Calculated properties

monoclinic Cd2Ba3Sb4 (C2/m) was studied in r2SCAN+rVV10, where its quasi-static Q_LSPR (−ε1/ε2) at 532 nm equals 0.00, its power reflection coefficient at 532 nm equals 44 %, its visible light transmission (VLT) at 10 nm film thickness equals 29 % and its ΔR between polarizations at 532 nm equals 3 points.
monoclinic MoP4 (C2/c) was studied in r2SCAN meta-GGA, where its quasi-static Q_LSPR (−ε1/ε2) at 532 nm equals 0.00, its power reflection coefficient at 532 nm equals 43 % and its visible light transmission (VLT) at 10 nm film thickness equals 30 %.
Within r2SCAN meta-GGA, CaCu2Si2 (I4/mmm) is found to have a quasi-static Q_LSPR (−ε1/ε2) at 532 nm of 0.00, a power reflection coefficient at 532 nm of 36 %, a visible light transmission (VLT) at 10 nm film thickness of 47 % and a ΔR between polarizations at 532 nm of 3 points.
Within r2SCAN+rVV10, BaCu (P63/mmc) is found to have a quasi-static Q_LSPR (−ε1/ε2) at 532 nm of 0.63, a power reflection coefficient at 532 nm of 52 %, a visible light transmission (VLT) at 10 nm film thickness of 50 % and a ΔR between polarizations at 532 nm of 10 points.